First-principles data

At the r2SCAN meta-GGA level, an O atom (bonded to 1 Ga and 3 Zn; 3.52 Å from the defect) at interstitial H (charge +1; as a hydroxyl; nearest metals Zn at 2.5 Å, Ga at 2.5 Å, Zn at 2.5 Å, Ga at 2.7 Å and Zn at 3.0 Å) in low-density amorphous InGaZnO₄ (5.53 g/cm³) (remark: not checked against measurements; a learned potential made the glass; without the cell's charged background, about 0.2 eV higher per unit of positive charge; with the core hole its sign may differ) shows an initial-state oxygen 1s core-electron binding energy minus its mean value in the film without defects of 0.69 eV and an O 1s binding energy shift in the initial-state approximation, relative to the same atom without the defect of 0.03 eV.